DFT results

| compound | symmetry | case | functional | remark | result |
|---|---|---|---|---|---|
| ZnSe | #216 | 1/6[11-2](111) slip, in the glide set, with 10×10²⁰ free electrons per cm³ | r2SCAN meta-GGA | - | slip vector length 2.313 Å |
| the reaction 4 AlH3(N(CH3)3)(g) + NiCp(NO)(g) → NiAl3(s) + AlCp(g) + 4 N(CH3)3(g) + 7/2 H2(g) + NH3(g) + H2O(g) | - | - | RPBE//rev-vdW-DF2 | this method missed its lab check, putting depositions too far uphill | electronic reaction energy -4.78 eV; reaction free energy with each gas at 1 bar (200 °C) -7.86 eV; reaction free energy with each gas at 1 bar (300 °C) -8.54 eV; reaction free energy with each gas at 1 bar (400 °C) -9.22 eV |
| gaseous WCl5(OH2) | - | name: aquapentachlorotungsten | ωB97M-V//ωB97X-D3(BJ) | - | change in the anion's energy on relaxing from the neutral's geometry -0.33 eV |
| gaseous PdBr2 | - | name: palladium dibromide | ωB97M-V//ωB97X-D3(BJ) | - | change in the cation's energy on relaxing from the neutral's geometry (the cation is rearranged) -0.81 eV; change in the anion's energy on relaxing from the neutral's geometry -1.20 eV |
| oxygen vacancy in Ru(0001)/a-Al<sub>2</sub>O<sub>3</sub>/Ru(0001) stack | - | 9.4 Å from the electrode's outer plane at interface 1, in the amorphous Al2O3, at a site bonded to 4 Al, 10.5×10¹³ per cm² | LAK | one site in one model | charge state at the electrode's Fermi level 2 e; number of Bader electrons that the electrode gains from the defect 1.02 |
| hydroxylated monoclinic ZrO2(-111), with 4.5 bridging OH per nm² | - | MoCl5 adsorbed on a full inhibitor layer of acetic acid (bound by AcOH + OH* → C2H3O2* + H2O; 4.5 per nm²), less one molecule per cell,, 1.33 nm² cell | r2SCAN+rVV10 | - | shortest distance from the molecule's Cl to the surface's Zr 2.97 Å; height of the precursor's Mo above the undisturbed layer's top heavy atom 0.5 Å; net Bader charge of the adsorbed molecule -0.07 e |
| CsCl-type NiAl | - | Cr on the Ni site (CrNi) | DFT (PBEsol) | not checked against measurements | isotropic principal value of the elastic dipole (positive if it expands the crystal) 4.1 eV |
| formation of the Ge(NH<sub>2</sub>)<sub>3</sub>⁺/F⁻ ion pair in electron collisions with free GeF(NH<sub>2</sub>)<sub>3</sub> molecules | - | - | PBE0-D3(BJ)//ωB97X-D3(BJ) | not checked against measurements | thermochemical threshold energy at 0 K 8.28 eV |
| product complex of the gas-phase reaction Si(CH3)3(N(CH3)2) + Si(NH2)(OSiH3)3 → Si(CH3)3(NHSi(OSiH3)3) + HN(CH3)2 | - | singlet; second reactant: a molecular model of an amino group on oxide; surface modeled: silicon oxynitride | ωB97X-D3(BJ) | - | H-N distance (bond that the reaction forms) 1.01 Å; H-N Mayer bond order (bond that the reaction forms) 0.97 |
| β-Si<sub>3</sub>N<sub>4</sub> (0001) facet functionalized with NH<sub>2</sub> at 6.0/nm² and NH at 6.0/nm² | - | F atom (bonded to Si of the surface; accepting an H bond from N) of reacted XeF2 (split into Xe (with no bond to the surface), F (with no bond to the surface) and F (on Si)), coverage 0.67 per nm² | r2SCAN on r2SCAN+rVV10 geometries | other products may be lower | Bader charge of F (ground state) -0.87 e; Bader charge of F (with the core hole, counting its charge) -0.05 e; adsorbate's gain of Bader electrons with the core hole (which overstates the charge transfer) 0.17 |
| F-covered Ru(0001) (1.0 F atoms per nm² on the terrace) | - | etch step *RuO + *F → RuOF(g) (the Ru is an adatom, and takes F from the terrace), 1.01 nm² cell | rev-vdW-DF2//r2SCAN+rVV10 | not checked against measurements; a higher saddle may lie on the way; a structure isn't fully relaxed; the saddle may be that of another motion | reverse barrier (from the adsorbed products) 0.66 eV |
| clean (111) surface of iridium | - | surface Ir atom (bonded to 9 Ir, and to N of the adsorbate; 0.1 Å above the adsorbate-free surface's top heavy atom) beside intact adsorbed pyridine, coverage 0.98 per nm² | r2SCAN on r2SCAN+rVV10 geometries | - | Bader charge of Ir (ground state) 0.14 e; Bader charge of Ir (with the core hole, counting its charge) -0.02 e |
| α-cristobalite SiO<sub>2</sub>(101) (4.9 single silanols per nm²) with adsorbed BH<sub>3</sub> | - | coverage 0.61 per nm², intact | r2SCAN+rVV10 | - | net Bader charge on the adsorbate -0.01 e; vacuum level shift on adsorption 0.33 eV |
| (001)-oriented SrRuO<sub>3</sub>/P4mm-BaTiO<sub>3</sub>/SrRuO<sub>3</sub> heterostructure with SrO-terminated electrodes under short-circuit boundary conditions | - | 17 cation planes thick, ending in TiO2, cubic perovskite SrRuO3 strained to fit the film, abrupt single-domain model, with Al in place of all the outermost cations at its top interface, polarized toward the top interface, reached by spontaneous reversal from the opposite polarity, planes counted from the interface that the polarization points away from | r2SCAN+rVV10 | not checked against measurements | density of states at the Fermi level in cation plane 7 7.4e-07 per eV per cation; density of states at the Fermi level in cation plane 8 1.7e-08 per eV per cation; density of states at the Fermi level in cation plane 9 7.6e-07 per eV per cation; density of states at the Fermi level in cation plane 10 4.1e-08 per eV per cation; density of states at the Fermi level in cation plane 11 8.4e-06 per eV per cation; density of states at the Fermi level in cation plane 12 1.3e-06 per eV per cation |
| reaction Ta((CH3)3CNH)(NH3)* → Ta((CH3)3CNH2)(NH2)* on N-terminated ε-TaN(10-11) | - | - | harmonic transition-state theory on optB88-vdW//rev-vdW-DF2 | the same calculation in rev-vdW-DF2 missed its lab check on barriers | log10 of the forward rate constant in s⁻¹ (200 °C) 2.2; log10 of the forward rate constant in s⁻¹ (300 °C) 4.1; log10 of the forward rate constant in s⁻¹ (400 °C) 5.3; log10 of the backward rate constant in s⁻¹ (300 °C) 4.1 |
| regular Ge–Ge bond near the Ge(001)/GeO<sub>2</sub> interface | - | 1.1 Å into the Ge from interface 1, total charge 0, reaction: Ge-Ge + HF → Ge-F + H-Ge | RPBE | one path at one site in one model; more than one step, with one saddle converged; not checked against measurements | forward barrier 2.53 eV; reverse barrier 1.08 eV |
| Y-doped rutile TiO<sub>2</sub> with 2 Y replacing Ti and 1 O vacancy per 8 formula units | - | lowest arrangement found, (110) film clamped to the lattice of SnO2, space group Imm2, the ideal rutile cell's axes a ≤ b, single domain at 0 K and fixed strain | DFT-LDA | the same calculation in r2SCAN+rVV10 missed its lab check; for one orientation of the dopants; undoped rutile TiO2 comes out much too soft | permittivity between fields of ±1 MV/cm (normal to the film) 14.4; polarization induced by 1 MV/cm (normal to the film, in the stiffer sense) 1.18 μC/cm²; energy density stored at 1 MV/cm (normal to the film, in the stiffer sense) 0.59 J/cm³ |
| a single Rh adatom at a B step (with a triangular microfacet), with Ni in every second site of its edge, of Rh(111) | - | - | r2SCAN+rVV10 | this method missed its lab check on metal adatoms; functionals disagree on its spin; the slab's magnetism may be an artefact; the added element's arrangement is assumed | adsorption energy at the step's foot, from the free atom (negative if bound) -5.119 eV |
| a-InGaZnO (In:Ga:Zn = 10:1:1) | - | Zn atom (neighbours O at 1.99, 2.02, 2.06, 2.08 and 2.09 Å; nearest metal In at 2.92 Å), defect-free, quenched sample 4 | r2SCAN ΔSCF | not checked against measurements; a learned potential made the glass | core-level Zn 2p binding-energy shift (relative to its element's mean in the defect-free film) -0.18 eV |
| a-HfO<sub>2</sub> with 6.7 F/nm² | - | reaction Hf(Me2amd)* + F* + H(Me2amd)(g) → Hf(Me2amd)2* + HF(g) (Me2amd = N,N'-dimethylacetamidinate) at a top Hf atom (originally bonded to 5 F and 1 O), 1.19 nm² cell | RPBE//r2SCAN+rVV10 | not checked against measurements; a state may be metastable; crowded by its periodic images; one patch of a glass that a learned potential made; the surface is metastable, as it has a lower form | reaction energy of the ligand's uptake 1.15 eV |
| polar Pca2₁ phase of Hf<sub>0.5</sub>Zr<sub>0.5</sub>O<sub>2</sub> with 6.25 cat.% Sc and F on 3.12% of anion sites | - | stress-free, one quasi-random Hf15Zr15Sc2O62F2 cell | r2SCAN+rVV10 | not checked against measurements | lattice constant a 5.247 Å; lattice constant b 5.038 Å; lattice constant c 5.068 Å |
| hydroxylated bixbyite In2O3(111), with 3.4 bridging OH per nm², after replacing 2.3 OH per nm² by Cl | - | reaction OH(surface) + 1/2 Cl2(g) → Cl(surface) + 1/2 O2(g) + 1/2 H2(g), 1.78 nm² cell | r2SCAN+rVV10 | not checked against measurements | mean reaction energy (from zero up to this coverage) 0.63 eV |
| Mo(110) with a (2×1) overlayer of 0.5 ML O in threefold hollow sites | - | reaction aniline → C6H6N* + H* (by C-H scission, with the H going to the surface's O), 1.12 nm² cell | optB88-vdW//r2SCAN+rVV10 | not checked against measurements | reaction energy (from the separated reactants to the adsorbed products) -0.58 eV |
| Ne–Ga pair (neutral atoms, isolated) | - | lowest electronic state found, classical scattering by the repulsive part of the potential, by centre-of-mass energy | scalar-relativistic LDA | not checked against measurements | momentum-transfer cross section (at 100 eV) 2.67 Å²; momentum-transfer cross section (at 300 eV) 1.58 Å²; momentum-transfer cross section (at 1000 eV) 0.741 Å²; momentum-transfer cross section (at 3000 eV) 0.338 Å² |
| an isolated pair of neutral Cr and Rh atoms | - | lowest electronic state found, relative to the separate atoms | scalar-relativistic r2SCAN | not checked against measurements | interaction energy (2 Å apart) -1.617 eV |
| gaseous Si(NH2)4 | - | name: tetraaminosilane | B2GP-PLYP-D3(BJ)//ωB97X-D3(BJ) | not checked against measurements | vertical ionization energy 9.03 eV; adiabatic ionization energy 8.43 eV |
| the gas-phase dissociative ionization e⁻ + SnMeEt → SnMe + C2H5⁺ + 2 e⁻ | - | - | r2SCAN-D4//ωB97X-D3(BJ) | not checked against measurements | thermochemical threshold energy at 0 K 10.22 eV |
| gas-phase reaction ZnCpCl → ZnCl + Cp | - | - | a collision-limit estimate on PBE0-D3(BJ) | not checked against measurements | log10 of an upper bound on the high-pressure rate constant in s⁻¹ (200 °C) -10.6; log10 of an upper bound on the high-pressure rate constant in s⁻¹ (300 °C) -5.4; log10 of an upper bound on the high-pressure rate constant in s⁻¹ (400 °C) -1.7 |
| gas-phase dissociative ionization e⁻ + Mo(NtBu)2(OH) → Mo(NtBu)2 + OH⁺ + 2 e⁻ | - | - | PBE0-D3(BJ)//ωB97X-D3(BJ) | not checked against measurements; a ground state's spin is unsure | thermochemical threshold energy at 0 K 17.67 eV |
| IrAl | #221 | O at a vacancy trap on the Al sublattice, O next to 4 Al and 1 Ir, one Ir atom moved from its own site to a site of Al | r2SCAN+rVV10 on rescaled r2SCAN geometries | not checked against measurements; the real crystal is probably full of vacancies, unlike this ideal one | binding energy of interstitial O to the vacancy (positive if they attract, without zero-point energy) 0.59 eV; binding energy of interstitial O to the vacancy (positive if they attract, with zero-point energy from r2SCAN) 0.62 eV |
| V_O defect in amorphous InGaZnO<sub>4</sub> with a low density of 5.53 g/cm³ | - | 168-atom sample no. 4 | r2SCAN meta-GGA | a learned potential made the glass; not checked against measurements; corrected for the glass's own relaxation | long-range migration barrier from the deepest site (charge +2) 1.30 eV |
| NiSi<sub>2</sub>P<sub>3</sub> | #44 | r2SCAN structure, axes a < c < b | LAK + Boltzmann transport with a constant mean free path | not checked against measurements | transverse orbital magnetoresistance Δρ/ρ (averaged over three axes, with field times mean free path at 100 T nm) 1.2 %; transverse orbital magnetoresistance Δρ/ρ (averaged over three axes, with field times mean free path at 1000 T nm) 40 %; longitudinal orbital magnetoresistance Δρ/ρ (averaged over three axes, with field times mean free path at 100 T nm) 0.47 %; longitudinal orbital magnetoresistance Δρ/ρ (averaged over three axes, with field times mean free path at 1000 T nm) 16 % |